DFT results

SbGaBr6 (R-3, no. 148) was studied in MS2, where its directional harmonic mean hole mass ⟨1/mh*⟩⁻¹ equals 1.180 m0.
Within GGA-PBEsol, zinc orthovanadate (C2/m, no. 12) is found to have a directional harmonic mean hole mass ⟨1/mh*⟩⁻¹ of 2.233 m0.
C16H4F10N4 (P-1, no. 2) (2 GPa) was studied in rev-vdW-DF2 (remark: doubtful), where its directional harmonic mean hole mass ⟨1/mh*⟩⁻¹ equals 2.400 m0.
Within r2SCAN meta-GGA, Al4BaO7 (C2/c, no. 15) (remark: doubtful) is found to have a directional harmonic mean hole mass ⟨1/mh*⟩⁻¹ of 1.801 m0.
Within r2SCAN meta-GGA, ZrTlAg3S4 (P-43m, no. 215) ((001) biaxial strain, ε = +1%) is found to have a directional harmonic mean hole mass ⟨1/mh*⟩⁻¹ of 0.824 m0, an E(ε) − E(0) of 0.971 meV atom⁻¹ and a half-trace of the in-plane stress tensor (compression negative) of 0.605 GPa.
Within GGA-PBEsol, ZnCd6S2Se5 (R3m, no. 160) ((0001) biaxial strain, ε = -1.2%) is found to have a directional harmonic mean hole mass ⟨1/mh*⟩⁻¹ of 0.194 m0, an E(ε) − E(0) of 2.502 meV atom⁻¹ and a half-trace of the in-plane stress tensor (compression negative) of -1.120 GPa.
Within r2SCAN meta-GGA, KBe2BO3F2 (R32) (remark: doubtful) is found to have a directional harmonic mean hole mass ⟨1/mh*⟩⁻¹ of 2.597 m0.
Within r2SCAN meta-GGA, calcium pyroniobate (C2/m, no. 12) ((001) biaxial strain, ε = +1%) (remark: doubtful) is found to have a directional harmonic mean hole mass ⟨1/mh*⟩⁻¹ of 2.343 m0.
Ga4AlNP4 (P1, no. 1) was studied in GGA-PBEsol, where its directional harmonic mean hole mass ⟨1/mh*⟩⁻¹ equals 0.289 m0.
GaAlCu2O4 (R-3m, no. 166) was studied in GAM (remark: doubtful), where its directional harmonic mean hole mass ⟨1/mh*⟩⁻¹ equals 2.918 m0.
Within rev-vdW-DF2, Sn4HfS8Se2 (C2/m, no. 12) is found to have a directional harmonic mean hole mass ⟨1/mh*⟩⁻¹ of 0.457 m0.
CClN (R3m) was studied in DFT-LDA, where its directional harmonic mean hole mass ⟨1/mh*⟩⁻¹ equals 1.482 m0, its modulus of rigidity (Hill average) equals 7.17 GPa, its Young's modulus E in the Hill approximation equals 18.60 GPa, its elastic stiffness c11 equals 18.07 GPa and its elastic stiffness c12 equals 8.11 GPa.
Within HSE06+D3, C26H18Se2 (P-1, no. 2) (4 GPa) (remark: doubtful) is found to have a directional harmonic mean hole mass ⟨1/mh*⟩⁻¹ of 2.451 m0.
Within DFT-LDA, C5H4N2O2 (P2_1/m, no. 11) (remark: doubtful) is found to have a directional harmonic mean hole mass ⟨1/mh*⟩⁻¹ of 7.764 m0.
As2S2Se (R3m, no. 160) (under biaxial strain of +1% in the (0001) plane, other dimensions fixed) was studied in LAK, where its directional harmonic mean hole mass ⟨1/mh*⟩⁻¹ equals 0.509 m0.
Within TASK, vacancy-ordered double perovskite Rb2SeBr6 is found to have a directional harmonic mean hole mass ⟨1/mh*⟩⁻¹ of 2.206 m0.